(1 0 0) Cd2MgS2Se surface in Imm2, orthorhombic, film 10.4 angstroms in thickness
functional: mTASK
computed E_g: 3.6 eV